First-principles data

When the reaction GeCl4 → GeCl3* + Cl* on H-capped germanium (100)-(2×1) surface, one H on each atom of the dimers (10 Pa gas pressure, 1.28 nm² cell) is calculated with transition-state theory on optB88-vdW//r2SCAN+rVV10 (remark: r2SCAN+rVV10 missed its lab check on sticking probabilities; from a constrained structure, not a true saddle; with estimated vibrations), the Arrhenius activation energy of the reaction from the adsorbed state at 250 °C is 0.74 eV, the log10 of the first-order rate constant for reaction of the adsorbed species, in s⁻¹, at 250 °C is 5.3, the log10(k_rev/s⁻¹) at 250 °C is 0.7 and the log10 of the site-normalised forward rate (s⁻¹) at 250 °C, reverse step neglected is -2.9.

When the reaction [C4H7O]* + Ru(tmm)(CO)3 → [C4H7O]Ru(tmm)(CO)2* + CO (Ru(tmm)(CO)3 = tricarbonyl(trimethylenemethane)ruthenium) at a full inhibitor layer of butanal (bound by butanal → C4H7O* + H*; 3.8 per nm²), less one molecule per cell, on bare C54-TiSi2(001) (1.57 nm² cell, gas at 10 Pa) is calculated with transition-state theory on r2SCAN+rVV10 (remark: not checked against measurements; a spectator ligand has slipped on or left its metal; the slab has a lower form; with estimated vibrations), the Arrhenius activation energy of the reaction from the adsorbed state at 250 °C is 1.68 eV, the log10 of the prefactor of the reaction from the adsorbed state in s⁻¹ at 250 °C is 11.4, the log10 of the first-order rate constant for reaction of the adsorbed species, in s⁻¹, at 250 °C is -4.8, the log10(k_rev/s⁻¹) at 250 °C is 12.1, the E_a for desorption of the gaseous product (Arrhenius, 250 °C) is 0.41 eV and the log10 of the attempt frequency for desorption of the volatile product in s⁻¹ at 250 °C is 15.6.

We ran transition-state theory on optB88-vdW//r2SCAN+rVV10 on the reaction O-[C3H9Si]* + HfCl4 → O-HfCl3* + [C3H9Si]Cl at a full inhibitor layer of (dimethylamino)trimethylsilane (bound by SiMe3(NMe2) + H* → SiC3H9* + C2H7N; 3.0 per nm²) on hydroxylated (-111) surface of monoclinic ZrO2, with 4.5 bridging OH groups per nm² (10 Pa gas pressure, 1.33 nm² cell) (remark: not checked against measurements; from a constrained structure, not a true saddle; the top may be a constrained point on the way into the layer; with estimated vibrations) and found that its Arrhenius activation energy of the reaction from the adsorbed state at 250 °C is 0.99 eV, its log10 of the first-order rate constant for reaction of the adsorbed species, in s⁻¹, at 250 °C is 3.1, its log10(k_rev/s⁻¹) at 250 °C is 3.4 and its log10 of the probability of reaction per gas-surface collision at 250 °C is -10.0.

We ran transition-state theory on optB88-vdW//r2SCAN+rVV10 on the reaction N-H* + Ti(NMe2)4 → N-Ti(NMe2)3* + HNMe2 (Ti(NMe2)4 = tetrakis(dimethylamido)titanium) on amorphous Si3N4 with 4.3 NH2 and 4.3 NH per nm² (1.16 nm² cell, gas at 10 Pa) (remark: r2SCAN+rVV10 missed its lab check on sticking probabilities; its edge-sharing tetrahedra may be unusually reactive; one patch of a glass that a learned potential made; the slab has a lower form) and found that its Arrhenius activation energy of the reaction from the adsorbed state at 250 °C is 0.45 eV, its log10 of the first-order rate constant for reaction of the adsorbed species, in s⁻¹, at 250 °C is 6.1, its log10(k_rev/s⁻¹) at 250 °C is 10.3 and its log10 of the probability of reaction per gas-surface collision at 250 °C is -2.4.

When the reaction [C6H5N]H* + GaCl3 → [C6H5N]GaCl2* + HCl at a full inhibitor layer of aniline (bound by aniline → C6H6N* + ½ H2; 2.6 per nm²) on bare (110) face of molybdenum (10 Pa gas pressure, 1.54 nm² cell) is calculated with transition-state theory on optB88-vdW//r2SCAN+rVV10 (remark: not checked against measurements; from a constrained structure, not a true saddle; the true top may be higher; with estimated vibrations), the Arrhenius activation energy of the reaction from the adsorbed state at 250 °C is 1.99 eV, the log10 of the first-order rate constant for reaction of the adsorbed species, in s⁻¹, at 250 °C is -6.1 and the log10 of the probability of reaction per gas-surface collision at 250 °C is -10.2.

When the reaction Ta(NtBu)(NMe2)3 → Ta(NtBu)(NMe2)2* + NMe2* (Ta(NtBu)(NMe2)3 = (tert-butylimido)tris(dimethylamido)tantalum) at a full inhibitor layer of (dimethylamino)trimethylsilane (bound by SiMe3(NMe2) → SiC5H14N* + ½ H2; 2.0 per nm²), less one molecule per cell, on bare (110) face of tungsten (10 Pa gas pressure, 1.48 nm² cell) is calculated with transition-state theory on r2SCAN+rVV10 (remark: not checked against measurements; with estimated vibrations), the Arrhenius activation energy of the reaction from the adsorbed state at 250 °C is 0.68 eV, the log10 of the prefactor of the reaction from the adsorbed state in s⁻¹ at 250 °C is 13.1, the log10 of the first-order rate constant for reaction of the adsorbed species, in s⁻¹, at 250 °C is 6.6, the log10(k_rev/s⁻¹) at 250 °C is 6.1 and the log10 of the site-normalised forward rate (s⁻¹) at 250 °C, reverse step neglected is 4.1.

When the reaction O-H* + Mo(NMe2)4 → O-Mo(NMe2)3* + HNMe2 (Mo(NMe2)4 = tetrakis(dimethylamido)molybdenum) on amorphous MoO3, OH coverage 4.1 nm⁻² (native MoOx model) (10 Pa gas pressure, 1.46 nm² cell) is calculated with transition-state theory on rev-vdW-DF2//r2SCAN+rVV10 (remark: this method missed its lab check on sticking probabilities; a higher saddle may lie on the way; a structure isn't fully relaxed; an unconfirmed saddle; one patch of a glass that a learned potential made), the Arrhenius activation energy of the reaction from the adsorbed state at 250 °C is 0.74 eV, the log10 of the first-order rate constant for reaction of the adsorbed species, in s⁻¹, at 250 °C is 4.6 and the log10 of the probability of reaction per gas-surface collision at 250 °C is 0.0.

We ran transition-state theory on optB88-vdW//r2SCAN+rVV10 on the reaction Ru(EtCp)2 → Ru(EtCp)* + EtCp* (Ru(EtCp)2 = bis(ethylcyclopentadienyl)ruthenium) on bare (0001) face of cobalt (10 Pa gas pressure, 0.84 nm² cell) (remark: r2SCAN+rVV10 missed its lab check on sticking probabilities; a higher saddle may lie on the way; a lower, reacted state exists; crowded by its periodic images) and found that its Arrhenius activation energy of the reaction from the adsorbed state at 250 °C is 0.63 eV, its log10 of the first-order rate constant for reaction of the adsorbed species, in s⁻¹, at 250 °C is 6.4, its log10(k_rev/s⁻¹) at 250 °C is -2.7 and its log10 of the site-normalised forward rate (s⁻¹) at 250 °C, reverse step neglected is 3.5.